Simulation summary

Compound & Space group & System & Theory & ΔEf [eV atom⁻¹] & experiment \\
\hline
dolomite (CaMg(CO3)2) & - & - & DFT-r2SCAN & -2.33 & formation enthalpy = -2326.3 kJ/mol (298.15 K) \\
α-SrSiO3 & C2/c & - & PET-OMATPES (a learned potential that was trained on r²SCAN), at its own relaxed structure and not DFT's & -3.25 & formation enthalpy = -1633.9 kJ/mol, or -3.3868 eV/atom (298 K) \\
C15 LaPt2 & - & - & DFT-r2SCAN & -1.16 & - \\
ReSi & No. 198 & - & rev-vdW-DF2 & -0.26 & formation enthalpy = -42.6 kJ/mol (298 K) \\
Pd2MnSn & No. 225 & - & OFR2 & -0.41 & - \\
monazite-type SrSeO4 & - & - & SCAN & -1.87 & formation enthalpy = -1143 kJ/mol, or -1.974 eV/atom (298 K) \\
La4InSbS9 & No. 92 & - & BLYP & -1.67 & - \\
FeGe(OH)6 & No. 1 & - & rev-vdW-DF2 & -1.18 & - \\
A15 V3Ir & No. 223 & at the r²SCAN equilibrium geometry & RPA & -0.52 & - \\
BaTm2ZnO5 & No. 62 & - & revPBE+D3 & -2.93 & - \\
Rb3Nb2AsSe11 & No. 9 & - & DFT-r2SCAN & -0.88 & - \\
K2ZnSn2Se6 & No. 130 & - & PBE0 & -0.84 & - \\